Relaxed structures from a DFT study of Cl on O's site next to Ge on Al's site in Al2O3 (R-3c)

They can include metastable forms, forms that only their symmetry keeps from distorting, and reference structures, such as a clean host or a free molecule. Many lattices were held, and may come from another functional. Learned potentials proposed many of the starting structures, and made any amorphous part.

A supercell with the defect (75 Al, 1 Cl, 1 Ge and 113 O atoms, charge +1, net moment 1 μB), relaxed in HSE06:
190
Lattice="4.7596 10.9917 -4.3321 7.1393 -9.6178 -4.3321 -11.8989 -1.374 -4.3321" pbc="T T T"
Al -0.005 0.002 -11.152
Al -0.006 -2.79 -10.626
Al -2.392 1.374 -10.606
Al 2.369 1.361 -10.596
O -3.109 -5.398 -9.752
O -0.926 -4.14 -9.752
O -3.127 -2.891 -9.757
O 1.635 -2.867 -9.753
O -0.813 -1.339 -9.821
O 1.432 -0.073 -9.802
O -3.303 -0.008 -9.758
O -0.739 1.236 -9.785
O -3.108 2.872 -9.763
O 1.626 2.863 -9.762
O -0.957 4.177 -9.794
O 4.034 -1.261 -9.745
O 6.216 0.007 -9.747
O 4.015 1.256 -9.733
O -3.117 5.399 -9.746
Al -0.088 2.845 -9.02
Al -4.762 -5.494 -8.914
Al 0.003 -5.504 -8.897
Al -2.464 -1.42 -8.918
Al 2.395 -1.396 -8.914
Al 7.149 -1.361 -8.914
Al 4.768 2.74 -8.898
Al -4.743 2.759 -8.899
Al -2.378 6.881 -8.906
Al -0.12 -0.273 -8.588
Al -4.763 -8.237 -8.431
Al -2.376 -4.143 -8.425
Al 2.355 -4.116 -8.419
Al -4.758 0.011 -8.42
Al 4.787 -0.009 -8.432
Al 9.522 -0.012 -8.437
Al 2.391 4.126 -8.423
Al -2.414 4.152 -8.433
Al -4.759 8.241 -8.423
O 0.714 4.086 -7.651
O -3.838 -9.614 -7.597
O -6.411 -8.353 -7.589
O -1.656 -8.36 -7.574
O -4.036 -6.755 -7.588
O 0.727 -6.764 -7.567
O -6.218 -5.489 -7.596
O -1.457 -5.506 -7.578
O 3.287 -5.491 -7.572
O -4.03 -4.231 -7.589
O 0.721 -4.248 -7.577
O 5.475 -4.223 -7.558
O -6.404 -2.645 -7.573
O -1.656 -2.649 -7.589
O 3.106 -2.64 -7.577
O 7.874 -2.635 -7.585
O -3.847 -1.382 -7.59
O 0.915 -1.431 -7.612
O 5.694 -1.379 -7.582
O 10.438 -1.398 -7.603
O -1.669 -0.146 -7.614
O 7.876 -0.119 -7.589
Cl 0.843 1.353 -7.618
O -4.026 1.49 -7.583
O 5.506 1.487 -7.577
O 10.242 1.481 -7.61
O -6.202 2.749 -7.573
O -1.493 2.745 -7.649
O 8.066 2.745 -7.587
O -4.033 4.019 -7.575
O 5.509 4.022 -7.571
O -6.403 5.604 -7.584
O -1.656 5.621 -7.586
O 3.113 5.609 -7.579
O -3.84 6.875 -7.575
O 0.934 6.898 -7.593
O -6.422 8.12 -7.606
O -1.651 8.139 -7.584
O -4.035 9.729 -7.58
O -6.382 -0.118 -7.55
O 3.169 -0.14 -7.546
O 3.347 2.752 -7.546
Al -7.148 -6.858 -6.76
Al -2.388 1.364 -6.768
Al 0.004 5.564 -6.775
Al -2.387 -6.872 -6.742
Al 2.374 -6.873 -6.73
Al -0.007 -2.778 -6.73
Al 9.518 -2.757 -6.741
Al -4.757 -2.747 -6.736
Al 4.76 -2.743 -6.729
Al -7.109 1.376 -6.713
Al 7.156 1.36 -6.743
Al -4.758 5.502 -6.731
Al 4.767 5.511 -6.737
Al -2.382 9.621 -6.742
Al 2.707 1.334 -6.564
Al 2.38 -9.617 -6.259
Al -4.752 -5.465 -6.282
Al -2.377 -1.379 -6.26
Al 7.133 -1.385 -6.268
Al -4.752 2.752 -6.251
Al -2.383 6.878 -6.257
Al 2.389 6.869 -6.262
Al 7.142 6.877 -6.257
Al -0.003 -5.512 -6.25
Al 4.757 -5.487 -6.24
Al -7.132 -1.371 -6.233
Al 2.391 -1.402 -6.247
Al -9.503 2.738 -6.235
Al 4.848 2.805 -6.243
Ge -0.025 2.866 -6.004
O 4.028 -9.733 -5.422
O 1.653 -8.133 -5.41
O 6.409 -8.128 -5.421
O -0.928 -6.883 -5.4
O 3.839 -6.869 -5.419
O -3.103 -5.599 -5.434
O 1.649 -5.612 -5.41
O 6.411 -5.608 -5.421
O -5.485 -4.001 -5.417
O -0.726 -4.019 -5.414
O 4.024 -4.009 -5.409
O 1.457 -2.756 -5.414
O -8.062 -2.745 -5.407
O -3.298 -2.744 -5.423
O 6.217 -2.75 -5.419
O -10.249 -1.481 -5.418
O -5.484 -1.486 -5.408
O -0.715 -1.492 -5.424
O 4.044 -1.489 -5.401
O -7.858 0.111 -5.396
O -3.121 0.105 -5.43
O 1.724 0.104 -5.374
O 6.434 0.104 -5.411
O -0.973 1.284 -5.385
O -10.443 1.373 -5.417
O -5.673 1.381 -5.404
O -7.858 2.635 -5.395
O -3.092 2.642 -5.42
O 6.452 2.646 -5.407
O -5.486 4.231 -5.407
O 4.068 4.251 -5.399
O -0.832 4.384 -5.372
O -3.322 5.514 -5.405
O 1.449 5.482 -5.426
O 6.231 5.504 -5.411
O -0.721 6.794 -5.427
O 4.037 6.757 -5.421
O 1.656 8.353 -5.424
O 6.412 8.359 -5.419
O 3.837 9.614 -5.421
O 3.989 1.388 -5.343
O 1.852 2.618 -5.336
Al 4.757 -8.249 -4.584
Al -2.38 -4.119 -4.581
Al 2.378 -4.127 -4.569
Al -9.515 0.001 -4.573
Al -4.761 0.001 -4.573
Al 4.759 8.242 -4.591
Al 0.032 -0.037 -4.547
Al 4.815 -0.03 -4.533
Al -2.455 4.144 -4.526
Al 2.433 4.16 -4.536
Al 2.388 -6.868 -4.092
Al 0.002 -2.757 -4.088
Al 4.756 -2.753 -4.09
Al -4.76 -2.731 -4.097
Al -7.141 1.374 -4.075
Al -2.394 1.355 -4.08
Al -0.009 5.532 -4.069
Al 4.786 5.498 -4.088
Al 2.413 1.381 -3.986
O 3.108 -5.379 -3.255
O -1.644 -2.86 -3.255
O -4.029 -1.255 -3.252
O 0.729 1.268 -3.25
O -1.65 2.863 -3.265
O 0.918 4.117 -3.272
O 0.926 -4.119 -3.248
O 3.109 -2.857 -3.246
O 0.736 -1.265 -3.248
O -6.217 0.002 -3.242
O -1.453 -0.009 -3.239
O 3.326 -0.001 -3.219
O -4.033 1.265 -3.248
O 3.14 2.868 -3.19
O 3.121 5.383 -3.247
Al -2.381 -1.378 -2.412
Al 2.387 -1.378 -2.397
Al -0.005 2.755 -2.399
Al -0.006 -0.001 -1.915
